First-principles data

Compound, Symmetry, Case, Theory, Remark, ¹⁷O Fermi contact term [MHz], ¹⁷O dipolar hyperfine coupling T (A∥ = a_iso + 2T) [MHz], ¹⁷O nuclear quadrupole coupling e²Qq/h [MHz], Local spin population from Voronoi analysis [electrons]
wurtzite ZnO, P63mc, "vacancy of O, charge +1, spin 1/2, about C3v symmetry, nucleus: O with 4 Zn at 1.94 to 1.99 Å, 1.94 Å from the atom with the most spin, mean of 3 alike", DD-PBE0 on HSE06 geometries, this charge is never the stable one, -17.6, -3.97, -0.76, 0.025